HSE06 gives AlIn₂Li₃S₁₀Zn₄ (space group P1) a calculated band gap of 3.2 eV.

HSEsol predicts that AgAl₇BiCu₁₅Ga₈Te₃₂ (space group P1) has a calculated band gap of 1.4 eV.

HSE06 predicts that BaPdS2 (space group Cmcm) has a calculated band gap of 1.3 eV.

HSE06 predicts that SeTe₃W₂ (space group P3m1) has a calculated band gap of 1.1 eV.

HSE06 predicts that monoclinic double perovskite HfLa₂MgO₆ has a calculated band gap of 6.2 eV.

HSE06 predicts that CsBa2Sr(CN2)(N3)F4 (space group Cmme) has a calculated band gap of 4.0 eV.

HSE06 predicts that BPH (space group P-3m1) has a calculated band gap of 3.5 eV.

As measured, AgAlO2 (Pna21) has a band gap of 2.95 eV (orthorhombic β). DD-r2SCANH with spin-orbit coupling predicts that orthorhombic AgAlO₂ has a calculated band gap of 3.5 eV.

DD-RSH-CAM with spin-orbit coupling gives Ag₂Se₄SiSr (space group I222) a calculated band gap of 1.4 eV.

r2SCANh predicts that Cd₁₆HgMg₇O₃₂Zn₈ (space group C2/m) has a calculated band gap of 1.4 eV.

HSE06 predicts that AsCsS₃ (space group Immm) has a calculated band gap of 2.4 eV.

HSE06 predicts that Al₂S₅Sr₂ (space group C2/c) has a calculated band gap of 4.4 eV.

HSEsol predicts that BiCl₆K₃ (space group P2₁/c) has a calculated band gap of 5.1 eV.

an optimally tuned hybrid with spin-orbit coupling predicts that Al₂CuN₄P (space group Pmn2₁) has a calculated band gap of 4.5 eV.

HSE06 gives Hf₃S₈Sn₂ (space group Pbam) a calculated band gap of 1.4 eV.

HSE06 gives BiLi₄O₁₂SbTa₂ (space group Pc) a calculated band gap of 2.7 eV.

r2SCAN+rVV10 predicts that Ba₂ClP (space group R3̄m) has a calculated band gap of 1.3 eV.

HSE06+D3 gives Mg₅Se₄Te (space group R3m) a calculated band gap of 1.5 eV.

r²SCAN gives Ba₃Si₄Te (space group Pnma) a calculated band gap of 1.7 eV.

HSE06 predicts that F₇SbTe (space group P1) has a calculated band gap of 5.2 eV.

r2SCANh gives Ca15Zn4BeO20 (space group P1) a calculated band gap of 4.5 eV.

r2SCAN+rVV10 gives Ca2YN2 (space group R-3m) a calculated band gap of 0.0 eV.

r2SCAN+rVV10 predicts that BeGa₂Se₄ (space group I4̄) has a calculated band gap of 2.4 eV.

r²SCAN gives lead-zinc melilite (O₇Pb₂Si₂Zn) a calculated band gap of 3.4 eV.

HSE06 gives Sc4InN3 (space group P63/mmc) a calculated band gap of 0.0 eV.

HSE06 predicts that CrP₄Si₂ (space group R3m) has a calculated band gap of 0.9 eV.

HSE06 gives CaGa₁₂O₁₉ (space group P6₃mc) a calculated band gap of 3.9 eV.

rev-vdW-DF2 gives HfSe₄Zr (space group P2/m) a calculated band gap of 0.2 eV.

HSE06 gives BeP₂Sn (space group Pna2₁) a calculated band gap of 1.5 eV.

HSE06 predicts that CuMg₁₅Ni₁₆O₃₂ (space group I4/mmm) has a calculated band gap of 3.5 eV.

HSE06 gives Cu₂GeO₄Zn (space group C2/m) a calculated band gap of 2.0 eV.

r²SCAN gives Ba2CaLaRu2Ta2O12 (space group P42/nnm) a calculated band gap of 0.0 eV.